{"formula": "BaMgRhGa2", "sg": "P4/mmm", "xc": "r²SCAN", "Rh–Ga nearest-neighbor distance [Å]": 2.43, "Mg–Rh nearest-neighbor distance [Å]": 2.50, "Ba–Mg nearest-neighbor distance [Å]": 3.43}
{"formula": "monoclinic La6P2SiTe3", "sg": "C2/m, #12", "xc": "r2SCAN+rVV10", "La–P nearest-neighbor distance [Å]": 2.99, "La–Si nearest-neighbor distance [Å]": 3.03, "La–Te nearest-neighbor distance [Å]": 3.27}
{"formula": "rhombohedral CuRu4V3", "sg": "R-3m, #166", "xc": "r²SCAN", "V–Ru nearest-neighbor distance [Å]": 2.46, "Ru–Cu nearest-neighbor distance [Å]": 2.61}
{"formula": "Rb3TlPu2O9", "sg": "P-3m1", "xc": "r2SCAN+U", "Pu–O nearest-neighbor distance [Å]": 1.93, "Tl–O nearest-neighbor distance [Å]": 2.55, "Rb–O nearest-neighbor distance [Å]": 3.04}
{"formula": "RbTlF4", "sg": "Pbcm", "xc": "r²SCAN", "Tl–F nearest-neighbor distance [Å]": 2.06, "Rb–F nearest-neighbor distance [Å]": 2.81}
{"formula": "Y2Ir3PdGa4", "sg": "P-4m2", "xc": "r²SCAN", "Ir–Ga nearest-neighbor distance [Å]": 2.44, "Pd–Ga nearest-neighbor distance [Å]": 2.48, "Y–Ir nearest-neighbor distance [Å]": 3.17}
{"formula": "triclinic F11OV4", "sg": "P1, #1", "xc": "r2SCAN+U", "V–O nearest-neighbor distance [Å]": 1.64, "V–F nearest-neighbor distance [Å]": 1.90}
{"formula": "monoclinic CFY2", "sg": "P2/m, #10", "xc": "r²SCAN", "Y–F nearest-neighbor distance [Å]": 2.37, "Y–C nearest-neighbor distance [Å]": 2.48}